Simulation summary

- bulk MgF2 in P42/mnm, etch reaction MgF2(s) + Hacnac(g) → MgF(acnac)(g) + HF(g) (acnac = 4-iminopent-2-en-2-olate): RPBE//r²SCAN+rVV10 (remark: only r2SCAN+rVV10 has a lab check's verdict) overall reaction energy per removed atom 2.57 eV
- TaS₃ in C2/m, crystal structure from r²SCAN, cell edges b, c, a in order of increasing length: HSE06 hybrid DFT (remark: without dispersion, so weakly bound layers or chains may lie too far apart) ρλ (constant λ, from direction-averaged σ) 69.5 ×10⁻¹⁶ Ω m²
- Cu(acac)2(ads) → Cu(acac)(ads) + acac(ads) on CH₃CH(CH₂)CH₃-precovered θ-CuAl₂(001), Al termination (1.6 CH₃CH(CH₂)CH₃/nm²), 1.83 nm² cell, acac: acetylacetonate: harmonic transition-state theory on rev-vdW-DF2 (remark: this method missed its lab check on clean surfaces' barriers; the surface itself rearranges; a bond is so stretched that an adsorbate may be little more than its pieces; the layer rearranges into a lower form than its reference; an adsorbed state may be short-lived; it may split as it lands; counts from the reactant's rearranged layer; may be too fast, as any rise to the separated fragments isn't counted) decadic logarithm of the forward rate coefficient in s⁻¹ at 200 °C 12.0, decadic logarithm of the forward rate coefficient in s⁻¹ at 300 °C 12.1, decadic logarithm of the forward rate coefficient in s⁻¹ at 400 °C 12.2
- a-InGaZnO (In:Ga:Zn = 1:4:1), Ga atom (bonded to 5 O at 1.85 to 1.98 Å), no defects, quench #3: r²SCAN with semicore states (remark: such values missed their lab check; a learned potential made the glass) ⁷¹Ga quadrupole coupling constant (C_Q) 19.6 MHz
- dissociation of adsorbed H₂O₂ into adsorbed OOH and H on CO-precovered Ir(111) (7.8 CO per nm²), surface cell area 1.03 nm²: optB88-vdW//rev-vdW-DF2 (remark: the same calculation in rev-vdW-DF2 missed its lab check on clean surfaces' barriers; the layer rearranges into a higher form than its reference, and a lower one may exist; it binds differently on the clean surface) change in transition-state energy from the clean surface, with both energies relative to the gas 0.26 eV
- OH-terminated α-cristobalite SiO₂(101) with 4.9 single Si-OH groups per nm², band of the Hf-O stretch of OH bonded to Hf (mixed with the motion of the slab's own bonds; the higher in wavenumber of 2 such; one mode per cell) at the reacting site after the step Hf-O-H* + SiH(NMe2)3 → Hf-O-SiH(NMe2)2* + HNMe2 (earlier: HfCl4 binds at O-H and loses Cl as HCl, then H2O replaces the grafted group's Cl with OH, releasing HCl (three times)), cell area 1.6 nm²: r²SCAN+rVV10 (remark: the product may have lower forms) mean length of the bonds involved in the stretch 1.933 angstrom, Cartesian harmonic force constant k coupling the two atoms along their bond 22.2 eV/Å²
- C on O's site near the interface of amorphous SiO2 on β-Ga2O3(-201), distance into β-Ga₂O₃ from interface 1: 3.2 Å: HSE06 hybrid DFT (remark: one site in one model; one charge is only metastable; includes a wider rearrangement of the stack; an unsure charge correction; this method missed its lab check) Fermi-level position of the +4/+3 charge-state crossover above the β-Ga₂O₃ VBM 4.62 eV
- heavily germanium-doped BP (F-43m, 2.7×10²¹ dopant atoms/cm³ on 6.25% of the phosphorus sites), periodic dopants in charge state q = 0, undoped lattice parameters from r2SCAN, w/o SOC: HSE06 on r²SCAN geometries (remark: this method missed its lab check) hole effective mass from the plasma frequency 0.443 m0, intraband plasma frequency 2.89 eV